GW (G0W0 from HSE06) predicts that Cu<sub>2</sub>CdSiSTe<sub>2</sub>Se [Cm, #8] (+1.2% shear, axes [100] and [010]) has a calculated band gap of 1.29 eV.

HSE predicts that In3B2As4Sb [R3m] (on the lattice of Ga3B2As4Sb) has a calculated band gap of 0.00 eV.